monoclinic ZrO2 (space group P21/c), Cl on O's site next to Mg on Zr's site, charge -2, spin 1/2, on the O site with 3 Zr at a mean 2.09 Å, about C1 symmetry, nucleus: Zr with 7 O at 2.04 to 2.30 Å, 5.63 Å from the atom with the most spin / PBEsol on HSE06 geometries (remark: not checked against measurements) / quadrupolar coupling constant of ⁹¹Zr: -24.2 MHz
zircon (ZrSiO4), nitrogen-fluorine pair (N_O–F_O), charge +1, spin 1/2, about Cs symmetry, nucleus: Zr with 6 O at 2.05 to 2.25 Å, 1 N at 2.30 Å and 1 F at 2.34 Å, 2.3 Å from the atom with the most spin / r2SCAN on HSE06 geometries / quadrupolar coupling constant of ⁹¹Zr: -43.7 MHz / site spin magnetisation (Voronoi-cell integration): -0.015 electrons
HZO (space group Pc), lanthanum-aluminum pair (La_Hf–Al_Hf), polar orthorhombic phase, Hf and Zr in alternate (001) planes, charge -1, spin 1/2, about C1 symmetry, nucleus: Zr with 7 O at 2.02 to 2.28 Å, 2.28 Å from the atom with the most spin / DD-PBE0 on HSE06 geometries (remark: this charge is never the stable one) / quadrupolar coupling constant of ⁹¹Zr: -35.4 MHz / site spin magnetisation (Voronoi-cell integration): -0.007 electrons
aluminum nitride, zirconium-boron pair (Zr_Al–B_Al), charge -1, spin 1, about Cs symmetry, nucleus: Zr with 5 N at 2.13 to 2.60 Å, part of the defect and with the most spin / HSE (remark: not checked against measurements; sensitive to the k-mesh) / quadrupolar coupling constant of ⁹¹Zr: 23.6 MHz / asymmetry parameter of the electric-field-gradient (EFG) tensor: 0.78